First-principles data

r²SCAN predicts that Fe replacing Mo (FeMo) in Ta<sub>2</sub>Mo (space group C2/m, #12) (1 in 12) has an electronic density of states near the Fermi level (within about 0.4 eV) of 0.772 states/eV per atom.